With r²SCAN+rVV10, we obtain for the reaction Cl* + H* → HCl(g) (recombinative desorption) at neighbouring atoms of two dimers in one row (Ge-Cl and Si-H) on otherwise bare Ge(001)-(2×1) (A = 2.56 nm² per surface cell) (remark: not checked against measurements) a reaction energy to the separated products of 2.14 eV. With a mean-field microkinetic model on rev-vdW-DF2 (worse than guessing on published processes), we obtain for thermal ALD of Mo on Mo(110) from Mo(C6H6)2, then HI, then H2 (doses: 10 Pa for 2 s then 100 Pa for 10 s then 100 Pa for 10 s, with 5 s purges) (remark: this model missed its lab check; the model has no sink for the precursor's carbon, so any that stays limits growth; no growth of Mo, with solid MoC favoured; that may be false, as this functional puts deposition too far uphill; the precursor alone deposits more if its residues can form a compound) a net number of Mo atoms deposited per unit area per cycle at 400 °C of 0.011 atoms/nm². With r²SCAN on HSE06 geometries, we obtain for Al on Si's site next to a vacancy of C in 4H-SiC (space group P63mc) (4H polytype, charge -2, spin 1/2, on the hexagonal site of Si and the quasi-cubic site of C, about Cs symmetry, nucleus: Al with 3 C at 2.05 to 2.11 Å and 1 Si at 2.64 Å, part of the defect, 2.74 Å from the atom with the most spin) a ²⁷Al quadrupolar coupling constant of 8.37 MHz and a Voronoi atomic spin population ρ of 0.093 electrons. Calculations on the reaction NH2(surface) + HCl(g) → Cl(surface) + NH3(g) on β-Si$_3$N$_4$(0001) with 6.0 NH$_2$ and 6.0 NH per nm², after Cl-for-NH$_2$ exchange at 4.0 per nm² (surface area of 1.50 nm² per cell) with rev-vdW-DF2//r²SCAN+rVV10 (remark: not checked against measurements) yield a mean differential reaction energy over the range from zero to this coverage of -0.40 eV and an average reaction energy from 2.0 per nm² to this coverage of -0.34 eV. Calculations on the gas-phase reaction CH3NCNCH3 → CH3NCN + CH3 with optB88-vdW//PBE0-D3(BJ) yield a molar enthalpy of reaction at 298 K of 286.0 kJ/mol. Calculations on a Zn atom (neighbours O at 1.90, 1.99, 1.99 and 2.00 Å; nearest metal Ga at 3.15 Å; 2.29 Å from the defect) at interstitial H (charge +1; as a hydroxyl; nearest metals Zn at 2.3 Å, Zn at 2.3 Å, Zn at 2.6 Å, Zn at 2.6 Å and In at 2.8 Å) in non-crystalline InGaZnO$_4$ with DFT (r2SCAN) (remark: such values missed their lab check; a learned potential made the glass) yield an electric quadrupole interaction constant C_Q(⁶⁷Zn) of 27.5 MHz and a η$_Q$ of 0.70. Calculations on Sr$_3$Al$_2$Sn$_2$ (space group Immm, no. 71) (relaxed using the r2SCAN functional, a the shortest axis and c the longest) with PBEsol + Boltzmann transport with a constant mean free path (remark: the same calculation in r2SCAN missed its lab check; a component's sign depends on the scattering that is assumed; so anisotropic that a polycrystal's value can lie far from the mean) yield an ordinary low-field Hall coefficient R$_H$ for B ∥ a at 295 K (negative for electrons) of -2.17 ×10⁻¹⁰ m³/C, an ordinary R$_H$ (B ∥ b, B → 0, 295 K) of -4.94 ×10⁻¹⁰ m³/C, an ordinary weak-field Hall coefficient at 295 K with the field along the c axis (negative for electron-like carriers) of 4.31 ×10⁻¹⁰ m³/C and an ordinary Hall coefficient R$_0$ in the weak-field limit at 295 K, averaged over directions (negative for electron-like carriers) of -0.934 ×10⁻¹⁰ m³/C. Calculations on epitaxial Cu strained to the in-plane lattice of Pt(110) (1 ML film) with r²SCAN+rVV10 (remark: the slab's magnetism may be an artefact) yield a work function (WF) of 4.77 eV, a shortest distance between the first layer and substrate Pt atoms of 2.51 Å, a Bader charge per atom in the first layer of 0.33 e, a magnitude of the Hirshfeld spin population N↑ − N↓ per atom in the top layer of 0.00 μB and a surface d-band center vs. E$_F$, top layer of -1.96 eV. Calculations on tetragonal (P42/nmc) ZrO2 with Ca on 6.25% of the cation sites and compensating vacancies on 3.12% of the O sites (clamped to the polar phase's (111) plane at -2% biaxial strain, in its own lowest orientation, one quasi-random Zr30Ca2O62 cell) with r²SCAN+rVV10 (remark: this method missed its lab check; the tetragonal cell is distorted, and is tetragonal only on average) yield a tr(ε^S)/3 (static, relative) of 33.9, a static permittivity normal to the film at fixed strain, with its fourfold axis at about 55° to the film's normal of 37.2, a minimum principal value of the static relative permittivity tensor at fixed strain of 25.1, an ε$_2$^S (static, ε$_1$^S ≤ ε$_2$^S ≤ ε$_3$^S, principal values) of 34.2 and a largest principal static relative permittivity ε^S of 42.5. Calculations on a surface Si atom (bonded to 3 O, and to O of the adsorbate; 1.9 Å below the adsorbate-free surface's top heavy atom) beside reacted H2O2 (split into OH (on Si) and CH4O (with CH3 from the slab, with no bond to the surface)) on SiO$_2$ (amorphous, Si-CH$_3$ coverage 4.1 nm⁻²) (surface concentration Γ = 0.69 nm⁻²) with r²SCAN ΔSCF on r²SCAN+rVV10 geometries (remark: its lab check passed, but had no case like this; one small patch, and a learned potential made the glass; other products may be lower) yield a Si 2p3/2 core ionization energy (relative to the vacuum level of the surface with no adsorbate, calibrated using one experimental peak) of 107.75 eV, a binding energy offset of the silicon 2p3/2 photoemission peak from the substrate's own peak of -0.34 eV, an initial-state contribution to the substrate-referenced silicon 2p3/2 binding-energy shift of -0.48 eV and a final-state component of the Si 2p3/2 CLS (referenced to the substrate line) of 0.14 eV. With r²SCAN+rVV10, we obtain for P42/nmc tetragonal ZrO$_2$, Gd on 12.5% of cation sites, compensating O vacancies on 3.12% of O sites (lattice-matched to the polar phase's (001) plane under 0% biaxial strain, own minimum-energy orientation, cation disorder from a single Zr$_{28}$Gd$_4$O$_{62}$ SQS) (remark: not checked against measurements; the tetragonal cell is distorted, and is tetragonal only on average) a direction-averaged optical permittivity of 4.92. Calculations on the gas-phase dissociative electron attachment e⁻ + MoCl3(NMe2) → MoCl3 + NMe2⁻ with B2GP-PLYP-D3(BJ)//ωB97X-D3(BJ) (remark: not checked against measurements) yield a 0 K thermochemical threshold energy of 2.62 eV. With ωB97M-V//ωB97X-D3(BJ), we obtain for the reaction RuO$_3$F⁺(g) → RuO$_2$F⁺(g) + O(g) (remark: not checked against measurements; unsure, as CCSD(T) disagrees; the double hybrid and the other functionals disagree; a ground state's spin is unsure) a ΔE$_{diss}$(0 K) of 3.22 eV. With binary-encounter-Bethe (BEB) theory on Hartree-Fock orbitals with an ωB97M-V threshold, we obtain for gaseous SeO2Br (name: bromodioxoselenium) (remark: not checked against measurements; its ionization threshold is unsure) a total electron impact ionisation cross-section at 100 eV of 8.73 Å², a total electron impact ionisation cross-section at 200 eV of 7.14 Å², a total electron impact ionisation cross-section at 500 eV of 4.28 Å² and a total electron impact ionisation cross-section at 1000 eV of 2.62 Å². With HSE06 on r²SCAN geometries, we obtain for an O atom (bonded to 1 Ga and 3 Zn; 2.94 Å from the defect) at interstitial H (charge -1; as H on metal; nearest metals Zn at 1.7 Å, Zn at 1.7 Å, Zn at 2.4 Å, Zn at 3.1 Å and In at 3.1 Å) in amorphous In-Ga-Zn oxide (In:Ga:Zn = 1:3:2) (remark: such values missed their lab check; a learned potential made the glass; usually not the lowest form at this charge; the sign means little, as η is near 1) a ¹⁷O C_Q of -3.70 MHz. Calculations on a Ga dangling bond with two As and one O back-bond near the Al$_2$O$_3$/cation-terminated In$_{0.5}$Ga$_{0.5}$As(001) interface (within In$_{0.5}$Ga$_{0.5}$As at 0.3 Å from interface 2, formed by Al$_2$O$_3$ and the lower In$_{0.5}$Ga$_{0.5}$As(001) surface ending in a cation plane) with hybrid DFT (HSE06) (remark: one site in one model) yield a total spin magnetic moment (q = +1) of 0.00 μB, a nearest-neighbour distance of the Ga atom (Ga–O), q = +1 of 1.803 Å and a net atomic charge on the Ga atom from IAO population analysis, charge state +1 of 0.62 e. With r²SCAN+rVV10//rev-vdW-DF2, we obtain for BOH* on Ru(0001) (remark: the same calculation in rev-vdW-DF2 missed its lab check) a formation energy referenced to gas-phase BH$_3$, H$_2$O and H$_2$ of -2.83 eV. With scalar-relativistic r²SCAN, we obtain for a single gas-phase pair of neutral Sr and Xe atoms (in the lowest electronic state located) an E$_{HOMO}$ at R = 0.8 Å of -3.06 eV, an E$_{HOMO}$ at R = 0.9 Å of -2.75 eV, an E$_{HOMO}$ at R = 1 Å of -2.39 eV, an E$_{HOMO}$ at R = 1.1 Å of -2.01 eV, an E$_{HOMO}$ at R = 1.2 Å of -2.74 eV and an E$_{HOMO}$ at R = 1.3 Å of -3.33 eV. With rev-vdW-DF2, we obtain for Si-terminated TaSi$_2$(10-12) with one Ta atom 1.2 Å below the surface replaced by P (P shifts off the site during geometry optimization) (remark: this method missed its lab check on pure metals; metastable, as the impurity lies lower away from the site; reference state: metastable, as a structure with a displaced host atom lies lower) a seg. energy (ref. like site at depth 4.2 Å, negative favors this site) of -1.54 eV. With r²SCAN+rVV10, we obtain for P42/nmc tetragonal Hf$_{0.5}$Zr$_{0.5}$O$_2$, Lu on 6.25% of cation sites, compensating O vacancies on 1.56% of O sites (lattice-matched to the polar phase's (001) plane under 0% biaxial strain, own minimum-energy orientation, cation disorder from a single Hf$_{15}$Zr$_{15}$Lu$_2$O$_{63}$ SQS) (remark: the tetragonal cell is distorted, and is tetragonal only on average) an effective CN of Lu of 7.3, a mean bond length of lutetium atoms of 2.280 Å, an effective CN of Hf of 6.4, a mean bond length of hafnium atoms of 2.124 Å, an effective CN of Zr of 6.6 and a mean bond length of zirconium atoms of 2.150 Å. Calculations on ScCu$_2$Si$_2$ (space group I4/mmm, no. 139) ((001) single crystal, transport along [100], fully diffuse surface scattering (p = 0)) with r²SCAN + a Boltzmann size-effect model (remark: not checked against measurements; its bulk resistivity comes from a calculation that missed its lab check) yield a 295 K resistivity of a 5 nm-thick film of 18.9 uOhm cm, a 295 K resistivity of a 10 nm-thick film of 14.7 uOhm cm and a 295 K resistivity of a 20 nm-thick film of 12.1 uOhm cm. Calculations on an isolated pair of neutral Mg and Zn atoms (lowest electronic state found, positive if the Zn end is positive) with scalar-relativistic r²SCAN yield a net electric dipole at a pair distance of 3 Å of -0.09 D. Calculations on the gas-phase reaction of Mo(CO)5 with SiH4 giving the oxidative-addition product MoH(SiH3)(CO)5 with PBE0-D3(BJ)//ωB97X-D3(BJ) (remark: the same calculation in ωB97M-V missed its lab check on transition metals' reaction enthalpies; a species has a lower, rearranged form) yield an enthalpy change from reactants to products at 298 K of -24.9 kJ/mol. With DFT (LDA), we obtain for (La, Al) co-substituted perovskite CaTiO$_3$ (2 La on Ca sites and 2 Al on Ti sites per 8 formula units) (P1, one SQS, σ$_{ij}$ = 0, pseudocubic frame with a ≤ b ≤ c) (remark: not checked against measurements; the perovskite cell's tilts and polarity may come from its cation order) an average bond angle at the anions bridging octahedra of 157.2 deg and a maximum absolute deviation of the lattice angles α, β, γ from 90° of 0.3 deg.